Computed values

Na2HgSnS4 [I-4]; DFT (PBEsol); Debye temperature from elastic constants: 160.0 K
Li$_{5}$PTe [P4/mmm]; DFT (PBEsol); Debye temperature from elastic constants: 421.4 K